DFT results

crystal	symmetry	case	theory	energy relative to the unstrained cell [meV/atom]	mean in-plane stress, positive in tension [GPa]
WAg<sub>2</sub>Br<sub>6</sub>	R-3	(0001) in-plane biaxial strain of +0.75%	rev-vdW-DF2	0.391	0.388